Simulation summary

ZrO2 (space group Pca21), interstitial Pd; r²SCAN; d_min(Pd–O), q = +4 1.96 angstrom; d_min(Pd–O), q = +2 1.96 angstrom; d_min(Pd–O), q = 0 2.14 angstrom
o-hafnium oxide (space group Pca2_1), Pd_i; HSE06; d_min(Pd–O), q = +4 1.93 angstrom; d_min(Pd–O), q = +2 1.93 angstrom; d_min(Pd–O), q = +1 2.03 angstrom; d_min(Pd–O), q = 0 2.16 angstrom; d_min(Pd–O), q = -2 2.29 angstrom; d_min(Pd–O), q = -4 2.12 angstrom